crystal  symmetry  case  method  remark  result
MoCrO6  Amm2  -  vdW-DF-cx  -  effective mass of electrons 0.85 m0
Pb4SnS4Te  R3m  +3% strain applied along the [010] axis  DFT-LDA  -  average volume per atom 25.8 A^3/atom
FeYAsS  P4/nmm  magnetic moments reversed on every other (001) plane  WC  -  electronic DOS in a window of about ±0.4 eV centered on the Fermi energy 0.605 states/eV per atom; max. atomic spin moment m_s 1.968 μ_B
RhCo  P-6m2  under biaxial strain of +3% in the (0001) plane  rev-vdW-DF2  -  average volume per atom 13.0 A^3/atom
1T-tin(IV) selenide  P-3m1  -  CHGNet 0.3.0+D3(BJ) (machine-learned potential)  without LO-TO splitting  maximum zone-center phonon frequency (no LO-TO splitting) 167 cm⁻¹
In2GaAlSb4  P-4m2  +3% uniaxial strain along [001]  PBE0  -  theoretical band gap 1.20 eV
GaAlN2  R3m  R3m ordered phase, 50% dissimilar pairs  DFT (PBE)  -  average volume per atom 11.2 A^3/atom
Cd3Zn3S5Te  P3m1  -  DFT (PBEsol)  -  average volume per atom 23.3 A^3/atom
HfMoN2  P-3m1  -  MACE-MPA-0 (machine-learned potential)  -  ΔE_f -0.81 eV atom⁻¹
BaReO3  P63mc  -  PET-OMAD-S (machine-learned potential)  -  average volume per atom 15.1 A^3/atom
strontium hafnate (SrHfO3)  P63/mmc  -  DFT (PBEsol)  -  effective mass of electrons 0.57 m0
Fe2CoPtNi4  Pmmm  -  PET-OMat-S (machine-learned potential)  -  average volume per atom 11.7 A^3/atom